We ran r²SCAN+SOC on a Ru5RhPt2(11-20) slab in P3m1 (slab thickness = 5.4 Å) and found that its average DOS within approximately ±0.2 eV of the Fermi level is 1.376 states/eV per atom.
When neutral interstitial H in Pd4Ag2Cu3 in C2/m (36-atom supercell, elemental reference states) is calculated with GGA-PBEsol, the formation enthalpy is -0.3 eV.
When a neutral Hf-on-Nb antisite (site 2 of 5) in HfNb11 in C2/m (36-atom cell, Nb-rich) is calculated with HSE (remark: doubtful: it includes the strain energy of another functional's geometry), the formation enthalpy is -0.2 eV.
We ran HSE on BaRhIrSn2 in I-4m2 and found that its average DOS within approximately ±0.2 eV of the Fermi level is 0.255 states/eV per atom.
When a Ga3AlP3Sb(11-20) slab in R3m (slab thickness = 4.0 Å) is calculated with r²SCAN+D4 (remark: doubtful: it includes the strain energy of another functional's geometry), the surface formation energy is 0.7 J/m2.
We ran HSE on an Ir3Zn7(100) slab in C2/m (slab thickness = 20.0 Å) and found that its average DOS within approximately ±0.2 eV of the Fermi level is 0.241 states/eV per atom.
We ran HISS on Lu5Ge3C in P6_3/mcm and found that its average DOS within approximately ±0.4 eV of the Fermi level is 0.363 states/eV per atom.
We ran HSE06+D3(BJ) on Hf4Se5S3 in Pm and found that its theoretical band gap is 0.9 eV.
We ran GGA-PBEsol on Ga4SiO8 in C2/m and found that its volume is 11 A^3/atom.
We ran r²SCAN+SOC on Ti2TaMo2 in R-3m and found that its average DOS within approximately ±0.2 eV of the Fermi level is 1.106 states/eV per atom.
We ran HSE on an Au-on-Pt substitution (site 2 of 5) in Ti5Pt5Ge3Si2 in R3m (20% Au-doped) (remark: doubtful: the moment doesn't fit the electron count, so bands are partly filled on this k-mesh) and found that its theoretical energy of the lowest unoccupied state relative to the highest occupied state is 0.000 eV, its cell spin magnetic moment is 0.875 μ_B and its maximum atom-resolved spin moment is 0.822 μ_B.
We ran OFR2 on Sn4Ge11Si in P3m1 and found that its average DOS within approximately ±0.4 eV of the Fermi level is 0.145 states/eV per atom.
When a thin film exposing the (110) face of RuNi2Cu2Al5 (~8 Å thick, indexed on the ordered crystal's axes, outermost Al replaced by Ti) is calculated with HSE, the average DOS within approximately ±0.2 eV of the Fermi level is 0.335 states/eV per atom.
We ran r²SCAN+SOC on a neutral Si vacancy (site 2 of 7) in Ge3Si13 in P1 (32-atom cell) and found that its theoretical energy of the lowest unoccupied state relative to the highest occupied state is 0.000 eV.
We ran OFR2 on a neutral Cu vacancy defect (site 1 of 2) in TiCu3S4 in I-42m (32-atom supercell, elemental reference states) (remark: doubtful: it includes the strain energy of another functional's geometry) and found that its formation enthalpy is 1.4 eV.
We ran r²SCAN on a P-on-O substitution in CuO in P4_2/mmc (12.5% P-doped) and found that its unit-cell edge length a is 2.971 angstrom, its length of lattice vector c is 5.239 angstrom, its mean distance between the dopant and its 4 nearest neighbours is 2.101 angstrom and its relative change in volume per atom is 7.751 %.
We ran HSE on Ti4SnSiN2 in P-6m2 and found that its average DOS within approximately ±0.4 eV of the Fermi level is 0.448 states/eV per atom.
When KMg2Cd2As3 in R-3m is calculated with r²SCAN+D3(BJ), the theoretical minimum direct band gap is 0.579 eV.
We ran GGA-PBEsol on a neutral Pd vacancy in MgPd2Zn in I4/mmm (32-atom cell) and found that its average DOS within approximately ±0.4 eV of the Fermi level is 0.272 states/eV per atom.
We ran GGA-PBEsol on Sr3AuIn3Ge2 in P31m and found that its average DOS within approximately ±0.4 eV of the Fermi level is 0.269 states/eV per atom.
We ran HSE on a neutral In vacancy (site 5 of 6) in In6GaAlP8 in R3m (48-atom cell) and found that its theoretical energy of the lowest unoccupied state relative to the highest occupied state is 0.000 eV.
We ran HSE on a Cl-on-Te substitution (next to 5 Pb and 1 Sn) in Pb6SnTe7 in R-3 (sublattice concentration 1/14) (remark: doubtful: it includes the strain energy of another functional's geometry) and found that its substitution energy is 0.0 eV.
When a Cu-on-In substitution in corundum-type In2O3 (25% Cu-doped) is calculated with WC, the theoretical maximum bandgap in the neighbourhood of the Fermi energy is 0.282 eV and the theoretical energy of the lowest unoccupied state relative to the highest occupied state is 0.282 eV. Experimentally, undoped In2O3 (corundum type, R-3c) has a band gap of 3.0 eV (approximate).
When Ti2PdZn in F-43m is calculated with r²SCAN, the unit-cell edge length a is 6.262 angstrom.
When a Ge-on-B substitution (site 2 of 2) in BS2 in P2_1/c (sublattice concentration 1/8) is calculated with r²SCAN+D3(BJ)-ATM, the cell spin magnetic moment is 0.994 μ_B and the maximum atom-resolved spin moment is 0.099 μ_B.
When a ZrPdAg(10-10) slab in P6_3/mmc (slab thickness = 12.3 Å) is calculated with r²SCAN+SOC (remark: doubtful: it includes the strain energy of another functional's geometry), the surface formation energy is 1.9 J/m2.
When MoSn5 in I4/mcm is calculated with GGA-PBEsol, the frequency of the lowest Γ-point optical mode (negative values denote imaginary frequencies) is 55.38 1/cm.
We ran EAM (force field) on a Fe2Co(10-10) slab in P-3m1 (slab thickness = 10.3 Å) and found that its surface formation energy is 1.9 J/m2.
We ran r²SCAN-L on Cs2Mg2Zn6As5P in Fmm2 and found that its hole effective mass (harmonic mean over directions) is 0.352 m_0.
When a Cs-on-Ba substitution (12-fold site) in Ba3Ti4O9 in R-3m (sublattice concentration 1/6) is calculated with GAM, the average DOS within approximately ±0.4 eV of the Fermi level is 0.326 states/eV per atom, the DOS spin polarization near E_F is 70.35 %, the cell spin magnetic moment is 6.955 μ_B and the maximum atom-resolved spin moment is 0.801 μ_B.
We ran r²SCAN on a neutral Mg vacancy defect in Rb2MgCl2Br2 in I4/mmm (cell size N_atoms = 35) and found that its average nearest-neighbor outward relaxation at the defect site is 0.114 angstrom and its greatest distance moved by any host atom is 0.144 angstrom.
We ran HSE on Cd substituting for Zn in Mg2HgZnTe4 in P-4m2 (1 in 4) (remark: doubtful: it includes the strain energy of another functional's geometry) and found that its substitution energy is 0.0 eV.